| Crystal | System | Theory | Result |
|---|---|---|---|
| first activated complex in the rupture of the Si-O bond of the SiO2 model cluster Si(OH)3-OSiF3 by the F⁻ anion in aqueous medium | 3 further explicit waters, etchant at 1 mol/L, associative path; at this point: Si-F forms | ωB97M-V/SMD//B3LYP-D4 | Wiberg bond index (WBI) for the Si-O bond to the departing group 0.58; net atomic charge of the silicon centre from intrinsic atomic orbitals 1.92 e; IAO partial charge of the leaving oxygen atom -1.03 e; Wiberg bond order (WBO) of the forming silicon–fluorine bond 0.17 |
| third transition state in the aqueous cleavage of the Si-O bond of SiF3-OSO2OH (a cluster model of SiO2 in sulfuric acid) by H3PO4 | 3 further explicit waters, etchant at 1 mol/L, associative path; at this point: Si-O breaks and H transfer | ωB97M-V/SMD//B3LYP-D4 | Wiberg bond index (WBI) for the Si-O bond to the departing group 0.39; net atomic charge of the silicon centre from intrinsic atomic orbitals 1.97 e; IAO partial charge of the leaving oxygen atom -0.86 e |
| the second intermediate in the aqueous cleavage of the Si-O bond of C6H18O3Si3 (SMILES C[Si]1(C)O[Si](C)(C)[O:2][Si:1](C)(C)O1, between its mapped atoms) by acid hydrolysis with H3O⁺ | 3 further explicit waters, etchant at 1 mol/L, associative path; at this point: adduct | ωB97M-V/SMD//B3LYP-D4 | Wiberg bond index (WBI) for the Si-O bond to the departing group 0.32; net atomic charge of the silicon centre from intrinsic atomic orbitals 1.64 e; IAO partial charge of the leaving oxygen atom -0.84 e |
| second intermediate in the aqueous cleavage of the Si-O bond of Si(OH)2F-OSi(OH)3 (a cluster model of SiO2) by HF with acetic acid | 3 further explicit waters, etchant at 1 mol/L, its parts already together, associative path; at this point: adduct | ωB97M-V/SMD//B3LYP-D4 | Wiberg bond index (WBI) for the Si-O bond to the departing group 0.37; net atomic charge of the silicon centre from intrinsic atomic orbitals 1.99 e; IAO partial charge of the leaving oxygen atom -0.85 e |